Within r²SCAN+U, ZnFe2GeO6 (R3, #146) is found to have a ΔHf of -1.75 eV/atom. PbSiP (P-3m1) was studied in DFT-r2SCAN, where its rms Fermi velocity equals 8.54 10⁵ m/s and its difference between the maximum and minimum plasma frequencies (r2SCAN) equals 4.38 eV. BiAlO3 (R3m, #160) was studied in DFT-HSE06, where its calculated bandgap energy equals 4.04 eV. Within DFT-r2SCAN, NaHf2PS2 (P-3m1, #164) is found to have a mean atomic volume of 19.0 A^3/atom. Within r²SCAN with spin-orbit coupling, by independent particles and with the shift to HSE06's gap, Mg2WTe2Cl4 (P3m1, #156) (gap: HSE06, wavelength: 589, thickness: 500) is found to have a spread in the absorption edge across light polarizations with SOC of 1.35 eV, a solar cell efficiency limit η_max at 500 nm absorber thickness including spin-orbit interaction of 30.3 % and a high-frequency dielectric constant in the independent-particle approximation with spin-orbit coupling of 7.00. Within r²SCAN+D4, As2Xe (P6_3/mmc, #194) is found to have a ΔHf of 0.07 eV/atom. YOs4Sb12 (Im-3, #204) was studied in DFT-r2SCAN, where its ΔHf equals -0.17 eV/atom. Li2GeS3 (Cmc2_1, #36) was studied in DFT-HSE06, where its calculated minimum direct band gap equals 3.77 eV. Within DFT-PBEsol, LiAl2 (I4/mmm, #139) is found to have a resistivity of a square wire of width 8 nm at 300 K of 11.5 μΩ-cm. CaSiH (R-3m, #166) was studied in DFT-r2SCAN, where its r2SCAN square-wire resistivity ρ (w = 8 nm, T = 300 K) equals 114.4 μΩ-cm. Within r²SCAN+rVV10, Sn3As4 (R-3m, #166) is found to have a ΔHf of -0.03 eV/atom. Within DFT-r2SCAN, beta-ZrI2 is found to have a m*_DOS,e of 4.44 m_e, a m*e along the lightest axis of 0.40 m_e, an energy of the next band above the CBM at the same k-point, relative to the CBM of 0.01 eV, a valence-band DOS effective mass of 1.26 m_e, a smallest principal effective mass of holes of 0.75 m_e and a mh* along the heaviest direction of 1.01 m_e.